DFT results

Within r2SCAN, GdPtSb in F-43m is found to have a largest atomic magnetic moment of 7.04 μ_B, a saturation magnetization of 0.00 T and an energy of the lowest non-ferromagnetic order relative to the ferromagnetic state of -5.8 meV per magnetic atom. Within r2SCAN, PtTh3H4O4 in P4/mmm is found to have a ΔHf of -2.30 eV per atom. Ni3SnTe4 in R3m was studied in r²SCAN+rVV10, where its magnetization M equals 0.00 μ_B/atom. CaIn3Ge4 in P3 was studied in r2SCAN, where its calculated density equals 5.60 g/cm3, its decomposition energy ΔEd (compound minus competing phases) equals 48 meV per atom, its energy of cohesion equals 3.28 eV per atom and its Fermi-level density of states equals 0.20 per eV per atom.